With Stillinger-Weber (force field), we obtain for ordered Hg₀.₅Cd₀.₅Se₀.₅Te₀.₅ (space group P3m1, #156) an elastic constant C44 of 17.81 GPa, a Poisson's ratio (Hill average) of 0.315, a longitudinal speed of sound in a polycrystal of 3.234 km/s, a transverse speed of sound in a polycrystal of 1.680 km/s and an elastic Debye temperature of 178.5 K.

Calculations on Ba2ZnAg3Sn4 (space group P-4m2) with PET-OMat-S (machine-learned potential) yield an elastic constant C44 of 8.33 GPa, a Poisson's ratio (Hill average) of 0.373, a longitudinal speed of sound in a polycrystal of 3.058 km/s, a transverse speed of sound in a polycrystal of 1.377 km/s and an elastic Debye temperature of 153.5 K.

With PET-OMAD-S (machine-learned potential), we obtain for ordered In₀.₂Al₀.₈P₀.₈Sb₀.₂ (space group R3m, #160) an elastic constant C44 of 7.93 GPa, a Poisson's ratio (Hill average) of 0.380, a Vickers hardness (empirical estimate) of 2.777 GPa, a longitudinal speed of sound in a polycrystal of 5.298 km/s, a transverse speed of sound in a polycrystal of 2.329 km/s and an elastic Debye temperature of 275.5 K.

With SevenNet-l3i5 (machine-learned potential), we obtain for BaCdBiH (space group P4/nmm, #129) (same cell size and shape as BaCdBiF) an elastic constant C44 of 1.23 GPa, a Poisson's ratio (Hill average) of 0.429, a longitudinal speed of sound in a polycrystal of 2.393 km/s, a transverse speed of sound in a polycrystal of 0.842 km/s and an elastic Debye temperature of 93.99 K.